First-principles data

Task: estimate the PBEsol on HSE06 geometries result for W on Hf's site next to Zr on Hf's site in monoclinic HfO2 (P21/c) (charge +1, spin 1/2, about C1 symmetry, nucleus: W with 7 O at 1.91 to 2.21 Å, part of the defect and with the most spin).
Answer: ∫(ρ↑ − ρ↓) dV over the atom's Voronoi cell 0.694 electrons

Q: What does HSE give for an O substitutional on C adjacent to a Ti substitutional on Si in 4H-SiC (P6₃mc) (4H polytype, charge +1, spin 1/2, on the hexagonal site of C and the quasi-cubic site of Si, about Cs symmetry, nucleus: Si with 3 C at 1.83 to 1.86 Å and 1 O at 1.92 Å, 3.04 Å from the atom with the most spin)?
A: The ∫(ρ↑ − ρ↓) dV over the atom's Voronoi cell is 0.006 electrons, the net s-electron spin within the atom's projector augmented-wave sphere is 0.001 electrons, the local p-channel spin population (PAW-sphere projection) is -0.001 electrons and the d-projected spin magnetization within the atom's PAW sphere is 0.002 electrons.

Task: estimate the PBEsol on HSE06 geometries result for Sr on La's site next to a vacancy of O in hexagonal La2O3 (P-3m1) (charge 0, spin 1/2, on the O site with 6 La at a mean 2.73 Å, about Cs symmetry, nucleus: La with 7 O at 2.35 to 2.73 Å, 5.52 Å from the atom with the most spin).
Answer: ∫(ρ↑ − ρ↓) dV over the atom's Voronoi cell 0.001 electrons

Task: estimate the DD-PBE0 on HSE06 geometries result for a Mg substitutional on Hf adjacent to a Ta substitutional on Hf in ordered Hf₀.₅Zr₀.₅O₂ (Pc) (polar orthorhombic phase, Hf and Zr in alternate (001) planes, charge -2, spin 1/2, about C1 symmetry, nucleus: Ta with 7 O at 2.01 to 2.31 Å, part of the defect and with the most spin).
Answer: ∫(ρ↑ − ρ↓) dV over the atom's Voronoi cell 0.673 electrons

Task: estimate the DD-PBE0 on HSE06 geometries result for a substitutional Sn dopant adjacent to a substitutional Te dopant in diamond cubic Si (Fd-3m) (charge +1, spin 1/2, about C3v symmetry, nucleus: Si with 4 Si at 2.35 to 2.36 Å, 5.76 Å from the atom with the most spin, mean of 6 alike) (remark: probably depends on the cell's size).
Answer: ∫(ρ↑ − ρ↓) dV over the atom's Voronoi cell 0.006 electrons